DFT results

At the r²SCAN+rVV10 level, tetragonal Tl$_{6}$SeI$_{4}$ (P4/mnc) shows an E$_{coh}$ of 2.71 eV per atom.

According to r²SCAN, hexagonal WB$_{4}$ (P6$_{3}$/mmc) has an E$_{coh}$ of 6.79 eV per atom.

According to AFQMC, α-BeSO$_{4}$ (on the r2SCAN structure) has an E$_{coh}$ of 4.92 eV per atom.

At the r²SCAN+rVV10 level, chrysoberyl (BeAl$_{2}$O$_{4}$) shows an E$_{coh}$ of 6.54 eV per atom.

At the diffusion Monte Carlo level, cubic CaTiO$_{3}$ (Pm$\bar{3}$m) (on the r2SCAN structure) shows an E$_{coh}$ of 6.22 eV per atom.

According to r²SCAN+rVV10, monoclinic Ba$_{2}$GaSe$_{4}$ (P2$_{1}$/c) has an E$_{coh}$ of 4.30 eV per atom.

At the r²SCAN level, B33 ZrNi shows an E$_{coh}$ of 5.61 eV per atom. Experiment gives it a cohesive energy of 5.88 eV per atom (B33 (CrB type)).

At the RPA level, cubic Laves phase YAl$_{2}$ (on the r2SCAN structure) shows an E$_{coh}$ of 4.18 eV per atom.